First-principles data

According to DFT-r2SCAN, an O atom (neighbours Ga at 1.86 Å (which has 5 O), Ga at 1.86 Å (3 O), Ga at 2.16 Å (5 O); 3.13 Å from the defect) at an O vacancy (charge 0; the missing O was bonded to 1 In and 2 Ga; nearest metals Ga at 1.4 Å, Ga at 1.5 Å, In at 2.3 Å, In at 3.3 Å and In at 3.7 Å) in a-InGaZnO₄ model prepared by cooling at 270 K/ps (remark: not checked against measurements; a learned potential made the glass; includes a lasting rearrangement of the glass; with the core hole its sign may differ) has an initial-state contribution to the O 1s binding energy shift from the average over O atoms in the defect-free film of 0.11 eV and an initial-state oxygen 1s core-electron binding energy minus that of the same atom without the defect of 0.77 eV.